[r2SCAN+U] Gd2Mo2O7 (I41/a): mean combined spin moment of each Gd atom and the polarization it induces = 7 Bohr magnetons, mean combined spin moment of each Mo atom and the polarization it induces = 2 Bohr magnetons
[r2SCAN+U] WCdLiF8 (I-4): mean combined spin moment of each W atom and the polarization it induces = 1 Bohr magnetons
[r2SCAN+U] SnFeNa2O4 (P2/m): mean combined spin moment of each Fe atom and the polarization it induces = 4 Bohr magnetons
[r2SCAN] BaAgPb2F8 (P-1): mean combined spin moment of each Ag atom and the polarization it induces = 1 Bohr magnetons
[r2SCAN+U] EuZn2 (Imma): mean combined spin moment of each Eu atom and the polarization it induces = 7.37 Bohr magnetons
[r2SCAN] TaCoNiZn (F-43m): mean combined spin moment of each Co atom and the polarization it induces = 1.98 Bohr magnetons
[r2SCAN] RhMn4Ta (F-43m): mean combined spin moment of each Mn atom and the polarization it induces = 2.95 Bohr magnetons
[r2SCAN+U+rVV10] MnSb2F12 (P-1): mean combined spin moment of each Mn atom and the polarization it induces = 5 Bohr magnetons
[r2SCAN] La3Co2Sn4 (C2/m): mean combined spin moment of each Co atom and the polarization it induces = 1.61 Bohr magnetons
[r2SCAN] InPdTiZr (P4mm): mean combined spin moment of each Ti atom and the polarization it induces = 0.77 Bohr magnetons
[r2SCAN+U+rVV10] CsLiMnCl6 (P312): mean combined spin moment of each Mn atom and the polarization it induces = 3 Bohr magnetons
[r2SCAN+U+rVV10] MnLi2I4 (I-42m): mean combined spin moment of each Mn atom and the polarization it induces = 5 Bohr magnetons